First-principles data

Formula, Symmetry, System, Functional, Remark, Result
full-Heusler Co2MnSb, -, -, r2SCAN+rVV10, -, net spin moment 1.50 Bohr magnetons per atom
Al3Rh2Ti, "P4/mmm, No. 123", "(001) biaxial strain, ε = -0.75%", HISS, -, average DOS within approximately ±0.2 eV of the Fermi level 0.283 states/eV per atom; strain-induced change in total energy 1.624 meV atom⁻¹; ⟨σ∥⟩ (tension positive) -2.292 GPa
AgCuPbSe4Zn, "I-4, No. 82", -, r2SCAN+rVV10+SOC, doubtful: it includes the strain energy of another functional's geometry, E_form -0.34 eV atom⁻¹
In2NaRbSi2, "P4mm, No. 99", -, HSE12s, -, calculated energy band gap 0.00 eV
TiVGe, P4/nmm, -, PBEsol+SOC, -, average DOS within approximately ±0.2 eV of the Fermi level 0.556 states/eV per atom
magnesium boronitride, "P4/mmm, No. 123", +2% axial strain in the [001] direction, r²SCAN, -, lowest optical-branch frequency at the BZ center (negative for an imaginary mode) 153.4 cm⁻¹
AuInSb2, "P3m1, No. 156", -, PBEsol, -, E_form 0.11 eV atom⁻¹
CoIrMgZr, "F-43m, No. 216", "under biaxial strain of +3% in the (110) plane, other dimensions fixed", TPSS, -, average DOS within approximately ±0.2 eV of the Fermi level 0.374 states/eV per atom; mean magnitude of the group velocity on the Fermi surface 3.151 10⁵ m/s